First-principles data

ScCo₄Sn₆ in I4̄2m by r²SCAN -> shear modulus 56.7 GPa, Young's modulus 146 GPa, Poisson ratio 0.29, density 8.16 g/cm³, hydrostatic bulk modulus 114 GPa, universal anisotropy index 0.39
K4NiAs2 in R-3m by r2SCAN+rVV10 -> shear modulus 8.4 GPa, Young's modulus 21.8 GPa, Poisson ratio 0.30, density 2.52 g/cm³, hydrostatic bulk modulus 18.3 GPa, universal anisotropy index 1.3
Ba₃AlGe₃ in Imm2 by r²SCAN -> shear modulus 24.0 GPa, Young's modulus 59.2 GPa, Poisson ratio 0.23, density 5.01 g/cm³, hydrostatic bulk modulus 36.9 GPa, universal anisotropy index 0.64
C₇H₈MnN₄O₃ in P1̄ by r2SCAN+rVV10 -> shear modulus 14.5 GPa, Young's modulus 37.4 GPa, Poisson ratio 0.29, density 1.95 g/cm³, hydrostatic bulk modulus 26.1 GPa, universal anisotropy index 1.9
Ca3Co2Si4O14 in Cm by r2SCAN+U -> shear modulus 28.7 GPa, Young's modulus 76.8 GPa, Poisson ratio 0.34, density 3.09 g/cm³, hydrostatic bulk modulus 75.5 GPa, universal anisotropy index 2.3
Ti₃Fe₂Ga in P4/mmm by r²SCAN -> shear modulus 75.3 GPa, Young's modulus 189 GPa, Poisson ratio 0.25, density 6.34 g/cm³, hydrostatic bulk modulus 128 GPa, universal anisotropy index 0.06
Ni₄RuAl₅ in P4/mmm by r²SCAN -> shear modulus 94.5 GPa, Young's modulus 242 GPa, Poisson ratio 0.28, density 6.46 g/cm³, hydrostatic bulk modulus 183 GPa, universal anisotropy index 0.82
Y₄AuSe₃ in Cmmm by r²SCAN -> shear modulus 36.8 GPa, Young's modulus 94.6 GPa, Poisson ratio 0.29, density 6.64 g/cm³, hydrostatic bulk modulus 73.3 GPa, universal anisotropy index 1.3
HfTiRuRh in F-43m by r²SCAN -> shear modulus 51.0 GPa, Young's modulus 141 GPa, Poisson ratio 0.39, density 11.3 g/cm³, hydrostatic bulk modulus 205 GPa, universal anisotropy index 0.72
IrIn6Sb2 in P-62m by r2SCAN+rVV10 -> shear modulus 8.2 GPa, Young's modulus 23.6 GPa, Poisson ratio 0.44, density 8.49 g/cm³, hydrostatic bulk modulus 65.6 GPa, universal anisotropy index 29
RuZnGe₄ in I4/mcm by r²SCAN -> shear modulus 75.8 GPa, Young's modulus 187 GPa, Poisson ratio 0.23, density 7.79 g/cm³, hydrostatic bulk modulus 117 GPa, universal anisotropy index 0.33
Ca3TeO6 in R3 by r²SCAN -> shear modulus 59.7 GPa, Young's modulus 152 GPa, Poisson ratio 0.28, density 4.27 g/cm³, hydrostatic bulk modulus 107 GPa, universal anisotropy index 0.47
C₉H₅BrO₂ in P2₁ by r2SCAN+rVV10 -> shear modulus 6.5 GPa, Young's modulus 17.0 GPa, Poisson ratio 0.30, density 2.05 g/cm³, hydrostatic bulk modulus 13.5 GPa, universal anisotropy index 2.7
Ba₄Pd₃Cu in Pmm2 by r²SCAN -> shear modulus 13.6 GPa, Young's modulus 35.4 GPa, Poisson ratio 0.30, density 6.21 g/cm³, hydrostatic bulk modulus 28.5 GPa, universal anisotropy index 0.34
YScGa4 in Immm by r²SCAN -> shear modulus 57.2 GPa, Young's modulus 139 GPa, Poisson ratio 0.22, density 5.80 g/cm³, hydrostatic bulk modulus 77.6 GPa, universal anisotropy index 0.27
LiMnSb in P4/nmm by r²SCAN -> shear modulus 25.2 GPa, Young's modulus 61.8 GPa, Poisson ratio 0.23, density 4.51 g/cm³, hydrostatic bulk modulus 37.8 GPa, universal anisotropy index 0.21
Sc₄NiAl₃ in P4/mmm by r²SCAN -> shear modulus 42.9 GPa, Young's modulus 111 GPa, Poisson ratio 0.29, density 3.62 g/cm³, hydrostatic bulk modulus 87.8 GPa, universal anisotropy index 4.0
Sc₅Ir₆In in Immm by r²SCAN -> shear modulus 86.3 GPa, Young's modulus 224 GPa, Poisson ratio 0.30, density 12.5 g/cm³, hydrostatic bulk modulus 184 GPa, universal anisotropy index 0.12
Ti₃TaSn₂ in Cmmm by r²SCAN -> shear modulus 56.5 GPa, Young's modulus 148 GPa, Poisson ratio 0.31, density 8.50 g/cm³, hydrostatic bulk modulus 129 GPa, universal anisotropy index 1.1
Ba₃SrIr in Cc by r2SCAN+rVV10 -> shear modulus 6.7 GPa, Young's modulus 16.8 GPa, Poisson ratio 0.25, density 4.64 g/cm³, hydrostatic bulk modulus 11.1 GPa, universal anisotropy index 0.70
ZnN4H8Te in P21 by r2SCAN+rVV10 -> shear modulus 9.6 GPa, Young's modulus 25.1 GPa, Poisson ratio 0.31, density 2.95 g/cm³, hydrostatic bulk modulus 21.5 GPa, universal anisotropy index 0.79
NASICON-type Na₄Zr₂Ge₃O₁₂ by r²SCAN -> shear modulus 50.9 GPa, Young's modulus 129 GPa, Poisson ratio 0.27, density 3.91 g/cm³, hydrostatic bulk modulus 89.6 GPa, universal anisotropy index 0.27
MgAuP in P3m1 by r²SCAN -> shear modulus 19.1 GPa, Young's modulus 52.9 GPa, Poisson ratio 0.38, density 6.94 g/cm³, hydrostatic bulk modulus 74.9 GPa, universal anisotropy index 4.8
Ba₄NpS₆ in R3̄c by r2SCAN+rVV10 -> shear modulus 25.1 GPa, Young's modulus 63.8 GPa, Poisson ratio 0.27, density 5.00 g/cm³, hydrostatic bulk modulus 46.2 GPa, universal anisotropy index 0.25